Simulation summary

With DFT-r2SCAN, we obtain for an O atom (bonded to 2 In, 1 Ga and 1 Zn; 2.87 Å from the defect) at an O vacancy holding one H (charge +1; as H on metal; the missing O was bonded to 2 In and 2 Zn; nearest metals In at 1.9 Å, In at 2.4 Å, Zn at 2.8 Å, Zn at 2.8 Å and Zn at 3.0 Å) in amorphous InGaZnO4 quenched at 270 K/ps (remark: such values missed their lab check; a learned potential made the glass) a ¹⁷O quadrupole coupling constant (C_Q) of -3.31 MHz and an EFG tensor asymmetry of 0.75.
With LAK on r2SCAN geometries, we obtain for an O atom (bonded to 1 In and 3 Zn; 3.84 Å from the defect) at interstitial H (charge +1; as a hydroxyl; nearest metals In at 2.5 Å, In at 2.7 Å, In at 2.7 Å, Zn at 2.8 Å and Zn at 3.0 Å) in amorphous In-Ga-Zn oxide (In:Ga:Zn = 5:1:6) (remark: such values missed their lab check; a learned potential made the glass) a ¹⁷O quadrupole coupling constant (C_Q) of -3.01 MHz.
Calculations on an O atom (neighbours Ga at 1.78 Å (which has 4 O), Ga at 1.79 Å (4 O); 2.95 Å from the defect) at an O vacancy holding one H (charge -1; as H on metal; the missing O was bonded to 3 Ga; nearest metals Ga at 1.5 Å, Ga at 1.6 Å, Ga at 2.1 Å, Ga at 2.7 Å and Ga at 3.4 Å) in amorphous In-Ga-Zn-O (In:Ga:Zn = 1:4:1) with HSE06 on r2SCAN geometries (remark: such values missed their lab check; a learned potential made the glass; metals trap two of the electrons, and in HSE06 such forms are almost never as stable as charge +1) yield a ¹⁷O quadrupole coupling constant (C_Q) of -7.01 MHz and an EFG tensor asymmetry of 0.23.
With LAK on r2SCAN geometries, we obtain for an O atom (bonded to 1 Ga and 2 Zn; to 1 Ga and 3 Zn without the defect; 3.52 Å from the defect) at an O vacancy holding two H (charge +2; as one H on metal and a hydroxyl; the missing O was bonded to 1 Ga and 3 Zn; nearest metals Ga at 1.7 Å, Zn at 2.0 Å, Zn at 2.1 Å, Zn at 2.4 Å and Ga at 3.3 Å) in amorphous In-Ga-Zn-O (In:Ga:Zn = 1:3:6) (remark: such values missed their lab check; a learned potential made the glass; includes a lasting rearrangement of the glass) a ¹⁷O quadrupole coupling constant (C_Q) of 4.29 MHz.
Calculations on an O atom (bonded to 2 In and 1 Ga; 2.78 Å from the defect) at an O vacancy holding one H (charge +1; as H on metal; the missing O was bonded to 3 In and 1 Zn; nearest metals In at 1.9 Å, Zn at 2.0 Å, In at 2.5 Å, In at 3.1 Å and Zn at 3.5 Å) in amorphous In-Ga-Zn-O (In:Ga:Zn = 4:2:3) with DFT-r2SCAN (remark: such values missed their lab check; a learned potential made the glass) yield a ¹⁷O quadrupole coupling constant (C_Q) of 4.12 MHz and an EFG tensor asymmetry of 0.18.
Calculations on an O atom (bonded to 3 In and 1 Ga; 3.60 Å from the defect) at an O vacancy (charge 0; the missing O was bonded to 2 In and 1 Ga; nearest metals In at 1.8 Å, In at 2.3 Å, Ga at 3.0 Å, Ga at 3.1 Å and Ga at 3.3 Å) in amorphous In-Ga oxide (In:Ga = 1:1) with LAK on r2SCAN geometries (remark: such values missed their lab check; a learned potential made the glass) yield a ¹⁷O quadrupole coupling constant (C_Q) of 3.01 MHz.
With DFT-r2SCAN, we obtain for an O atom (bonded to 3 In and 1 Zn; 2.79 Å from the defect) at interstitial H (charge +1; as a hydroxyl; nearest metals Zn at 2.4 Å, In at 2.6 Å, Zn at 2.6 Å, Ga at 2.7 Å and In at 2.8 Å) in amorphous In-Ga-Zn oxide (In:Ga:Zn = 2:1:1) (remark: such values missed their lab check; a learned potential made the glass; includes a lasting rearrangement of the glass) a ¹⁷O quadrupole coupling constant (C_Q) of 1.52 MHz and an EFG tensor asymmetry of 0.82.
Calculations on an O atom (bonded to 1 In and 2 Ga at 1.85 to 2.13 Å) (the 3rd highest in coupling of 3 such) in amorphous In-Ga-O with In:Ga = 1:5 (no defects, quench #2) with LAK on r2SCAN geometries (remark: such values missed their lab check; a learned potential made the glass) yield a ¹⁷O quadrupole coupling constant (C_Q) of 5.03 MHz.
With HSE06 on r2SCAN geometries, we obtain for an O atom (bonded to 3 In and 1 Zn; 2.58 Å from the defect) at interstitial H (charge +1; as a hydroxyl; nearest metals In at 2.6 Å, In at 2.6 Å, In at 2.7 Å, In at 3.1 Å and In at 3.3 Å) in amorphous In-Ga-Zn-O (In:Ga:Zn = 3:1:2) (remark: such values missed their lab check; a learned potential made the glass; the sign means little, as η is near 1) a ¹⁷O quadrupole coupling constant (C_Q) of -1.38 MHz.
Calculations on an O atom (bonded to 4 In; to 3 In without the defect; 2.96 Å from the defect) at an O vacancy (charge +2; the missing O was bonded to 4 In; nearest metals In at 2.1 Å, In at 2.2 Å, In at 2.3 Å, In at 2.7 Å and In at 3.5 Å) in amorphous In2O3 (a-In2O3) with HSE06 on r2SCAN geometries (remark: such values missed their lab check; a learned potential made the glass; the structure isn't a minimum in HSE06; includes a lasting rearrangement of the glass) yield a ¹⁷O quadrupole coupling constant (C_Q) of 3.41 MHz.
With HSE06 on r2SCAN geometries, we obtain for an O atom (bonded to 2 Ga and 1 Zn at 1.81 to 2.05 Å) in amorphous Ga-Zn-O with Ga:Zn = 1:2 (no defects, quench #1) (remark: such values missed their lab check; a learned potential made the glass) a ¹⁷O quadrupole coupling constant (C_Q) of 3.83 MHz.
Calculations on an O atom (bonded to 1 In and 2 Ga at 1.85 to 2.15 Å) in amorphous In-Ga-Zn-O (In:Ga:Zn = 2:2:1) (no defects, quench #5) with LAK on r2SCAN geometries (remark: such values missed their lab check; a learned potential made the glass) yield a ¹⁷O quadrupole coupling constant (C_Q) of 5.13 MHz.
Calculations on an O atom (bonded to 3 In; 3.00 Å from the defect) at an O vacancy holding one H (charge -1; as H on metal; the missing O was bonded to 2 In and 1 Zn; nearest metals In at 1.6 Å, In at 2.1 Å, In at 2.2 Å, Zn at 2.6 Å and Zn at 3.1 Å) in amorphous In-Ga-Zn oxide (In:Ga:Zn = 3:1:1) with LAK on r2SCAN geometries (remark: such values missed their lab check; a learned potential made the glass; it may ionize in a larger cell; metals trap two of the electrons, and in HSE06 such forms are almost never as stable as charge +1) yield a ¹⁷O quadrupole coupling constant (C_Q) of -3.54 MHz.
With HSE06 on r2SCAN geometries, we obtain for an O atom (bonded to 2 Ga and 1 Zn at 1.88 to 1.99 Å) in amorphous Ga-Zn oxide (Ga:Zn = 5:1) (defect-free, quenched sample 2) (remark: such values missed their lab check; a learned potential made the glass) a ¹⁷O quadrupole coupling constant (C_Q) of 3.06 MHz.
With DFT-r2SCAN, we obtain for an O atom (bonded to 2 In and 1 Ga; 3.56 Å from the defect) at interstitial H (charge -1; as H on metal; nearest metals In at 1.7 Å, In at 2.0 Å, Ga at 2.6 Å, Ga at 2.7 Å and Ga at 3.5 Å) in amorphous In-Ga-Zn-O (In:Ga:Zn = 3:2:1) (remark: such values missed their lab check; a learned potential made the glass; usually not the lowest form at this charge) a ¹⁷O quadrupole coupling constant (C_Q) of 5.49 MHz and an EFG tensor asymmetry of 0.23.
With HSE06 on r2SCAN geometries, we obtain for an O atom (bonded to 1 In and 3 Zn; 3.10 Å from the defect) at an O vacancy (charge 0; the missing O was bonded to 1 In and 3 Zn; nearest metals In at 1.9 Å, Zn at 2.0 Å, Zn at 2.5 Å, Zn at 2.6 Å and Zn at 3.3 Å) in amorphous In-Zn oxide (In:Zn = 1:2) (remark: such values missed their lab check; a learned potential made the glass; the structure isn't a minimum in HSE06; includes a lasting rearrangement of the glass) a ¹⁷O quadrupole coupling constant (C_Q) of 2.93 MHz.
Calculations on an O atom (bonded to 2 Ga and 2 Zn; 3.34 Å from the defect) at an O vacancy (charge +2; the missing O was bonded to 1 In, 1 Ga and 2 Zn; nearest metals In at 2.4 Å, Zn at 2.5 Å, Zn at 2.8 Å, Ga at 3.0 Å and Ga at 3.3 Å) in amorphous In-Ga-Zn-O (In:Ga:Zn = 1:3:2) with DFT-r2SCAN (remark: such values missed their lab check; a learned potential made the glass) yield a ¹⁷O quadrupole coupling constant (C_Q) of -3.44 MHz and an EFG tensor asymmetry of 0.85.
Calculations on an O atom (bonded to 3 Ga; 2.83 Å from the defect) at an O vacancy holding two H (charge 0; as two H on metals; the missing O was bonded to 3 Ga; nearest metals Ga at 1.9 Å, Ga at 2.0 Å, Ga at 2.4 Å, Ga at 3.3 Å and Ga at 3.4 Å) in amorphous Ga-Zn oxide (Ga:Zn = 2:1) with LAK on r2SCAN geometries (remark: such values missed their lab check; a learned potential made the glass) yield a ¹⁷O quadrupole coupling constant (C_Q) of 5.55 MHz.
With HSE06 on r2SCAN geometries, we obtain for an O atom (bonded to 4 In; 2.91 Å from the defect) at interstitial H (charge -1; as a hydroxyl; nearest metals In at 2.6 Å, In at 2.6 Å, In at 2.6 Å, In at 2.8 Å and In at 3.1 Å) in amorphous In-Ga-O with In:Ga = 3:1 (remark: such values missed their lab check; a learned potential made the glass; it may ionize in a larger cell; metals trap two of the electrons, and in HSE06 such forms are almost never as stable as charge +1; includes a lasting rearrangement of the glass) a ¹⁷O quadrupole coupling constant (C_Q) of 2.65 MHz.
Calculations on an O atom (bonded to 1 In and 2 Ga at 1.83 to 2.12 Å) in amorphous In-Ga-O with In:Ga = 1:2 (no defects, quench #1) with DFT-r2SCAN (remark: such values missed their lab check; a learned potential made the glass) yield a ¹⁷O quadrupole coupling constant (C_Q) of 5.97 MHz and an EFG tensor asymmetry of 0.11.
With r2SCAN with semicore states, we obtain for an O atom (bonded to 3 In at 2.10 to 2.15 Å) (the lower in coupling of 2 such) in amorphous In-Ga-Zn-O (In:Ga:Zn = 10:1:1) (no defects, quench #2) (remark: such values missed their lab check; a learned potential made the glass) a ¹⁷O quadrupole coupling constant (C_Q) of 2.11 MHz.
With HSE06 on r2SCAN geometries, we obtain for an O atom (bonded to 2 In and 2 Zn at 1.92 to 2.44 Å) in amorphous In-Zn oxide (In:Zn = 1:1) (defect-free, quenched sample 2) (remark: such values missed their lab check; a learned potential made the glass) a ¹⁷O quadrupole coupling constant (C_Q) of -1.35 MHz.
Calculations on an O atom (bonded to 2 In and 2 Zn; 3.64 Å from the defect) at an O vacancy (charge 0; the missing O was bonded to 1 In and 3 Zn; nearest metals Zn at 1.7 Å, In at 1.9 Å, Zn at 1.9 Å, Zn at 2.2 Å and Zn at 3.0 Å) in amorphous In-Zn-O with In:Zn = 1:3 with HSE06 on r2SCAN geometries (remark: such values missed their lab check; a learned potential made the glass; it may ionize in a larger cell) yield a ¹⁷O quadrupole coupling constant (C_Q) of 3.83 MHz.
Calculations on an O atom (bonded to 1 Ga and 3 Zn; to 1 In, 1 Ga and 2 Zn without the defect; 3.63 Å from the defect) at interstitial H (charge -1; as H on metal; nearest metals In at 1.8 Å, In at 2.5 Å, In at 2.9 Å, In at 3.2 Å and Zn at 3.3 Å) in amorphous In-Ga-Zn-O (In:Ga:Zn = 2:1:3) with DFT-r2SCAN (remark: such values missed their lab check; a learned potential made the glass; usually not the lowest form at this charge; the sign means little, as η is near 1) yield a ¹⁷O quadrupole coupling constant (C_Q) of 1.72 MHz and an EFG tensor asymmetry of 0.97.